HSE06 ΔSCF on r2SCAN+rVV10 geometries gives a surface Si atom (bonded to 3 Si, and to C of the adsorbate; 0.4 Å below the adsorbate-free surface's top heavy atom) beside intact adsorbed hexafluoroacetylacetone (enol) on adsorbate-free Si(100) with buckled Si-Si dimers in a p(2×2) arrangement (at a coverage of 0.85/nm²) (remark: its lab check passed, but had no case like this) a Si 2p3/2 core-electron binding energy (CEBE) from the adsorbate-free substrate's vacuum level on a scale anchored to one measured line of 104.67 eV and a silicon 2p3/2 core-electron binding energy shift (ΔCEBE) from the same level in the substrate of 0.37 eV.
RPBE ΔSCF on r2SCAN+rVV10 geometries gives a surface Si atom (bonded to 3 Co and 2 Si, and to N of the adsorbate; 0.1 Å above the adsorbate-free surface's top heavy atom; one of 2 alike) beside intact adsorbed Zr(NEtMe)4 on bare CoSi2(111), ending in a Si-Co-Si trilayer (coverage 0.91 per nm²) (remark: its lab check passed, but had no case like this) a Si 2p3/2 binding energy (referenced to the Fermi level, calibrated to one measured line) of 99.48 eV and a silicon 2p3/2 core-electron binding energy shift (ΔCEBE) from the same level in the substrate of -0.01 eV.
r2SCAN ΔSCF on r2SCAN+rVV10 geometries gives a surface Si atom (bonded to 4 Ni and Si, and to F of the adsorbate; 0.1 Å above the adsorbate-free surface's top heavy atom; one of 3 alike) beside reacted ClF3 (split into Cl (on Si) and 3 × F (on Si)) on pristine (010) facet of Pnma NiSi (smallest lattice constant b) (at a coverage of 0.89/nm²) (remark: its lab check passed, but had no case like this; the thin slab distorts; the surface is metastable, as it has a lower form; other products may be lower) a Si 2p3/2 binding energy (referenced to the Fermi level, calibrated to one measured line) of 99.95 eV, a silicon 2p3/2 core-electron binding energy shift (ΔCEBE) from the same level in the substrate of 0.39 eV, a ΔBE_initial(Si 2p3/2) vs. substrate peak of 0.10 eV and a final-state (screening) contribution to the Si 2p3/2 binding energy shift from the substrate line of 0.29 eV.
r2SCAN ΔSCF on r2SCAN+rVV10 geometries gives a Si atom (bonded to N and 3 C; one of 2 alike) of intact adsorbed SiMe3(NHSiMe3) on bare a-InGaZnO4 (at a coverage of 0.86/nm²) (remark: its lab check passed, but had no case like this; one small patch, and a learned potential made the glass; a bond of the surface opens) a Si 2p3/2 core-electron binding energy (CEBE) from the adsorbate-free substrate's vacuum level on a scale anchored to one measured line of 106.69 eV.
PBEsol ΔSCF on r2SCAN+rVV10 geometries gives a surface Si atom (bonded to 4 Ti and 3 Si, and to Ge of the adsorbate; 0.1 Å below the adsorbate-free surface's top heavy atom; one of 2 alike) beside intact adsorbed GeH4 on clean C54-TiSi2(001) slab (at a coverage of 0.64/nm²) (remark: its lab check passed, but had no case like this; the thin slab distorts; the surface is metastable, as it has a lower form; partly dissociated, with a bond stretched by over 18%; at best metastable, as a reacted form is lower) a Si 2p3/2 binding energy (referenced to the Fermi level, calibrated to one measured line) of 99.29 eV and a silicon 2p3/2 core-electron binding energy shift (ΔCEBE) from the same level in the substrate of 0.14 eV.
r2SCAN ΔSCF on r2SCAN+rVV10 geometries gives dehydrated amorphous SiO2 with strained, exposed Si sites and 1.4 free OH/nm² (remark: its lab check passed, but had no case like this; one small patch, and a learned potential made the glass; the surface is metastable, as it has a lower form) a bulk-like Si 2p3/2 binding energy at about 5 Å depth (vacuum-level reference, calibrated using one measured line) of 108.81 eV and a bulk-like O 1s binding energy at about 5 Å depth (vacuum-level reference, calibrated using one measured line) of 538.17 eV.
HSE06 ΔSCF on r2SCAN+rVV10 geometries predicts that a Si atom (in SiH3; bonded to 3 H, and to O of the surface) of reacted SiH4 (split into SiH3 (on Al and O) and H (on Al)) on bare α-Al2O3 (0001) substrate (at a coverage of 0.73/nm²) (remark: its lab check passed, but had no case like this; other products may be lower) has a Si 2p3/2 core-electron binding energy (CEBE) from the adsorbate-free substrate's vacuum level on a scale anchored to one measured line of 107.13 eV.
r2SCAN ΔSCF on r2SCAN+rVV10 geometries predicts that a Si atom (bonded to 2 H and 2 N, and to 2 Ru of the surface) of intact adsorbed SiH2(NMe2)2 on bare RuAl(110) (coverage 1.00 per nm²) (remark: its lab check passed, but had no case like this; at best metastable, as a reacted form is lower) has a Si 2p3/2 binding energy (referenced to the Fermi level, calibrated to one measured line) of 99.99 eV.
PBEsol ΔSCF on r2SCAN+rVV10 geometries gives a Si atom (in C2H6ClSi; bonded to 2 C and Cl, and to Rh of the surface) of reacted SiMe2Cl2 (split into C2H6ClSi (on Rh) and Cl (on Rh)) on bare Rh(111) (coverage 1.01 per nm²) (remark: its lab check passed, but had no case like this; other products may be lower) a Si 2p3/2 binding energy (referenced to the Fermi level, calibrated to one measured line) of 99.99 eV.
r2SCAN ΔSCF on r2SCAN+rVV10 geometries predicts that a Si atom (in SiH3; bonded to 3 H, and to Ge of the surface; one of 2 alike) of reacted Si2H6 (split into 2 × SiH3 (on Ge)) on adsorbate-free Ge(100) with buckled Ge-Ge dimers in a p(2×2) arrangement (at a coverage of 0.78/nm²) (remark: its lab check passed, but had no case like this; other products may be lower) has a Si 2p3/2 core-electron binding energy (CEBE) from the adsorbate-free substrate's vacuum level on a scale anchored to one measured line of 104.73 eV.
r2SCAN ΔSCF on r2SCAN+rVV10 geometries gives a Si atom (in C4H10NSi; bonded to H and N, and to 3 Ru of the surface) of reacted SiH3(NEt2) (split into C4H10NSi (on Ru) and 3 × H (on Ru)) on bare Ru(0001) (coverage 0.99 per nm²) (remark: its lab check passed, but had no case like this; other products may be lower) a Si 2p3/2 binding energy (referenced to the Fermi level, calibrated to one measured line) of 99.30 eV.
HSE06 ΔSCF on r2SCAN+rVV10 geometries predicts that a surface Si atom (bonded to 3 N, and to Cl of the adsorbate; 0.2 Å below the adsorbate-free surface's top heavy atom) beside reacted SiH2Cl2 (split into ClH2Si (on N and Si) and Cl (on Si)) on bare (0001) β-Si3N4 (at a coverage of 0.67/nm²) (remark: its lab check passed, but had no case like this; the surface is metastable, as it has a lower form; other products may be lower) has a Si 2p3/2 core-electron binding energy (CEBE) from the adsorbate-free substrate's vacuum level on a scale anchored to one measured line of 107.99 eV and a silicon 2p3/2 core-electron binding energy shift (ΔCEBE) from the same level in the substrate of 1.18 eV.
r2SCAN ΔSCF on r2SCAN+rVV10 geometries gives a Si atom (bonded to 3 C and Cl) of intact adsorbed SiMe3Cl on clean Co(0001) (at a coverage of 1.19/nm²) (remark: its lab check passed, but had no case like this; at best metastable, as a reacted form is lower; the hole is probably overscreened in this small cell) a Si 2p3/2 binding energy (referenced to the Fermi level, calibrated to one measured line) of 101.25 eV.
r2SCAN ΔSCF on r2SCAN+rVV10 geometries gives a Si atom (bonded to 2 H and 2 C) of gaseous dimethylsilane (SiH2Me2) (isolated gas-phase molecule) an E_B(Si 2p3/2) (E_vac = 0, calibrated to one experimental line) of 106.28 eV, a XPS chemical shift of Si 2p3/2 vs. Si bonded to 4 H in SiH4(g) of -0.82 eV, an initial-state contribution to the Si 2p3/2 core-level shift relative to Si bonded to 4 H in gas-phase SiH4 of -0.46 eV and a final-state component ΔE_final of the Si 2p3/2 shift from Si bonded to 4 H in SiH4 gas of -0.36 eV.
RPBE ΔSCF on r2SCAN+rVV10 geometries gives a Si atom (bonded to 4 F) of gaseous silicon tetrafluoride (SiF4) (isolated gas-phase molecule) an E_B(Si 2p3/2) (E_vac = 0, calibrated to one experimental line) of 111.54 eV and a XPS chemical shift of Si 2p3/2 vs. Si bonded to 4 H in SiH4(g) of 4.44 eV.
PBEsol ΔSCF on r2SCAN+rVV10 geometries predicts that a surface Si atom (bonded to 3 C, and to O and Ru of the adsorbate; 0.1 Å above the adsorbate-free surface's top heavy atom; one of 2 alike) beside reacted RuO4 (split into ORu (on C and Si) and 3 × OH (with H from the slab, on Si)) on (0001)-oriented 4H-SiC with all top-layer Si atoms capped 1:1 by H (at a coverage of 1.02/nm²) (remark: its lab check passed, but had no case like this; other products may be lower) has a Si 2p3/2 core-electron binding energy (CEBE) from the adsorbate-free substrate's vacuum level on a scale anchored to one measured line of 105.86 eV and a silicon 2p3/2 core-electron binding energy shift (ΔCEBE) from the same level in the substrate of 0.28 eV.